Simulation summary

With DFT (r2SCAN), we obtain for IrO₂F₂ (Cc, No. 9) a total magnetic moment per atom of 0.00 μB/atom.
With DFT (r2SCAN), we obtain for Mn2Pt (I4/mmm) a total magnetic moment per atom of 0.00 μB/atom.
With r2SCAN+U, we obtain for Ba2CoFeO6 (Cc) a total magnetic moment per atom of 0.00 μB/atom.
Calculations on Cs₂TcMnAs₂ (Pccm, No. 49) with r2SCAN+rVV10 yield a total magnetic moment per atom of 0.00 μB/atom.
With r2SCAN+U, we obtain for FeMo₂O₆ (P4₂/mnm, No. 136) a total magnetic moment per atom of 0.22 μB/atom.
Calculations on LaYO₃ (P2₁/m, No. 11) with DFT (r2SCAN) yield a total magnetic moment per atom of 0.00 μB/atom.
Calculations on LiBO₂ (Cmc2₁, No. 36) with r2SCANh yield a total magnetic moment per atom of 0.00 μB/atom.
Calculations on La₂MnCrO₆ (P2₁/c, No. 14) with DFT (PBE) yield a total magnetic moment per atom of 0.10 μB/atom.
With DFT (r2SCAN), we obtain for TcO(SO4) (Pna21) a total magnetic moment per atom of 0.00 μB/atom.
With DFT (r2SCAN), we obtain for cubic antiperovskite Ca₃PbN a total magnetic moment per atom of 0.09 μB/atom.
With DFT (r2SCAN), we obtain for LiInF4 (P3) a total magnetic moment per atom of 0.00 μB/atom.
With hybrid DFT (HSE06), we obtain for Rb2TlInH4 (Pmc21) a total magnetic moment per atom of 0.00 μB/atom.
With DFT (PBE), we obtain for Ba2IrH5 (P4/nmm) a total magnetic moment per atom of 0.00 μB/atom.
Calculations on Cs₂MnFeCl₆ (P3̄m1, No. 164) with r2SCAN+U+rVV10 yield a total magnetic moment per atom of 0.00 μB/atom.
Calculations on Nd₄O₅(O₂)₂ (C2/m, No. 12) with r2SCAN+rVV10 (remark: 4f moments left out) yield a total magnetic moment per atom of 0.00 μB/atom.
Calculations on WSeBr₄ (P1̄, No. 2) with r2SCAN+rVV10 yield a total magnetic moment per atom of 0.00 μB/atom.
With r2SCAN+rVV10, we obtain for CsAgSc2S4 (R-3m) a total magnetic moment per atom of 0.00 μB/atom.
Calculations on Eu₂Co₆Be₉Si₂ (R3̄m, No. 166) with DFT (PBE) yield a total magnetic moment per atom of 0.00 μB/atom.
With DFT (r2SCAN), we obtain for MnCuAl₂ (I4/mmm, No. 139) a total magnetic moment per atom of 0.00 μB/atom.
With DFT (PBE), we obtain for Th2NiTe (Pnma) a total magnetic moment per atom of 0.00 μB/atom.
With DFT (PBE), we obtain for LaLuSeS₂ (Pnma, No. 62) a total magnetic moment per atom of 0.00 μB/atom.
Calculations on GaNb4S8 (F-43m) with DFT (PBE) yield a total magnetic moment per atom of 0.00 μB/atom.
Calculations on CONBr (Cmc2₁, No. 36) with HSE06+D3 yield a total magnetic moment per atom of 0.00 μB/atom.
With DFT (r2SCAN), we obtain for CsRbK₂O₂ (Pmn2₁, No. 31) a total magnetic moment per atom of 0.00 μB/atom.